[hybrid DFT (HSE06)] c-silicon, Ge-Si pair (Ge_{Si}–Si_{i}), charge -1, spin 1/2, about Cs symmetry, nucleus: Si with 4 Si at 2.35 to 2.37 Å, 5.24 Å from the atom with the most spin, mean of 2 alike (remark: probably depends on the cell's size; sensitive to the k-mesh): net spin on the atom (in its Voronoi cell) = 0.018 electrons, net s spin on the atom (in its PAW sphere) = 0.001 electrons, net p spin on the atom (in its PAW sphere) = 0.004 electrons, net d spin on the atom (in its PAW sphere) = 0.001 electrons